Compound, System, Theory, Remark, Solution energy (taking up rutile SnO2 and giving off monoclinic ZrO2) [eV per Sn], Change on doping in the vacuum-level step (face near the dopants minus far face) [eV]
a free-standing (-111) film of 6 cation layers cut from monoclinic (P21/c) ZrO2, "bare, doped with 1 Sn for Zr per 44 Å² cell, dopants in the outermost cation layer", LDA on r2SCAN+rVV10 geometries, not checked against measurements, 0.143, 0.05